First-principles data

Task: estimate the r2SCAN+U result for triclinic CuFe2V3O12 (P-1).
Answer: density 3.73 g/cm³ and energy above competing phases 31 meV/atom

Task: estimate the r2SCAN result for monoclinic Na2P (C2/m).
Answer: density 1.93 g/cm³ and cohesive energy 2.27 eV/atom

Task: estimate the r2SCAN+U result for mullite-type YMn2O5.
Answer: density 5.28 g/cm³ and energy above competing phases -46 meV/atom

Task: estimate the r2SCAN+D4 result for Hf2Bi (C2/m).
Answer: density 13.42 g/cm³, energy above competing phases -28 meV/atom and states at Fermi level 0.39 per eV per atom

Q: What does r2SCAN give for orthorhombic BaSrAl4O8 (Imm2)?
A: The density is 3.95 g/cm³, the energy above competing phases is -13 meV/atom and the cohesive energy is 6.26 eV/atom.

Task: estimate the r2SCAN result for monoclinic Sr6Mg7H26 (C2/m).
Answer: density 2.60 g/cm³, energy above competing phases 3 meV/atom and cohesive energy 2.61 eV/atom

Q: What does r2SCAN+rVV10 give for hexagonal Nb2Mn3Os (P63/mmc)?
A: The density is 10.35 g/cm³, the energy above competing phases is -19 meV/atom, the cohesive energy is 5.56 eV/atom and the states at Fermi level is 0.79 per eV per atom.

Q: What does r2SCAN give for MnFeSn4 (I422)?
A: The density is 8.10 g/cm³, the energy above competing phases is 88 meV/atom, the cohesive energy is 3.42 eV/atom and the states at Fermi level is 0.46 per eV per atom.

Q: What does r2SCAN+rVV10 give for CaSbO2I (Cmcm)?
A: The density is 5.29 g/cm³, the energy above competing phases is -48 meV/atom and the cohesive energy is 4.50 eV/atom.

Task: estimate the r2SCAN result for Ti3AlC4 (Pm-3m).
Answer: density 4.52 g/cm³, energy above competing phases 233 meV/atom, cohesive energy 6.56 eV/atom and states at Fermi level 0.35 per eV per atom

Q: What does r2SCAN give for cubic ZnTiF6 (Fm-3m)?
A: The density is 3.24 g/cm³, the energy above competing phases is 8 meV/atom and the cohesive energy is 4.70 eV/atom.

Task: estimate the r2SCAN result for orthorhombic NaNiSn (Pnma).
Answer: density 5.75 g/cm³, cohesive energy 3.13 eV/atom and states at Fermi level 0.39 per eV per atom

Q: What does r2SCAN give for KY2CuS4 (Cmcm)?
A: The density is 3.73 g/cm³, the energy above competing phases is -23 meV/atom and the cohesive energy is 5.03 eV/atom.

Task: estimate the r2SCAN result for rhombohedral Hf3NbCo8 (R3m).
Answer: density 11.31 g/cm³, energy above competing phases 46 meV/atom, cohesive energy 5.48 eV/atom and states at Fermi level 0.66 per eV per atom

Task: estimate the r2SCAN+U result for orthorhombic SmVO3 (Pnma).
Answer: density 7.12 g/cm³ and energy above competing phases -90 meV/atom
Experiment gives SmVO3 (Pnma) a density of 7.03 g/cm³ (perovskite, from unit-cell volume).

Q: What does r2SCAN give for tetragonal FeIr8 (I4/mmm)?
A: The density is 20.98 g/cm³, the energy above competing phases is 38 meV/atom, the cohesive energy is 6.88 eV/atom and the states at Fermi level is 0.87 per eV per atom.

Q: What does r2SCAN give for tetragonal Sc2FeRh5B2 (P4/mbm)?
A: The density is 8.65 g/cm³, the energy above competing phases is -52 meV/atom, the cohesive energy is 6.04 eV/atom and the states at Fermi level is 0.27 per eV per atom.

Task: estimate the r2SCAN result for rhombohedral FeAlO3 (R3c).
Answer: density 4.71 g/cm³, energy above competing phases 39 meV/atom and cohesive energy 5.81 eV/atom

Q: What does r2SCAN+rVV10 give for YCrB4 (Pbam) (no spin)?
A: The density is 5.27 g/cm³ and the cohesive energy is 6.23 eV/atom.
In the lab, YCrB4 (YCrB4 type, Pbam) shows a density of 5.14 g/cm³.

Task: estimate the r2SCAN result for rhombohedral TiTa4 (R-3m).
Answer: density 14.36 g/cm³, energy above competing phases 53 meV/atom, cohesive energy 7.26 eV/atom and states at Fermi level 1.44 per eV per atom

Task: estimate the r2SCAN result for tetragonal ThNi2In2 (P4/nmm).
Answer: density 9.67 g/cm³, energy above competing phases 109 meV/atom, cohesive energy 4.33 eV/atom and states at Fermi level 0.90 per eV per atom

Q: What does r2SCAN+rVV10 give for YInTe3 (Cmc21)?
A: The density is 5.41 g/cm³, the energy above competing phases is 25 meV/atom and the cohesive energy is 3.93 eV/atom.

Q: What does r2SCAN give for orthorhombic SrAl2S4 (Cccm)?
A: The density is 2.70 g/cm³, the energy above competing phases is 9 meV/atom and the cohesive energy is 4.66 eV/atom.

Q: What does r2SCAN give for rhombohedral Bi6MoO12 (R-3)?
A: The density is 8.75 g/cm³, the energy above competing phases is 31 meV/atom and the cohesive energy is 4.29 eV/atom.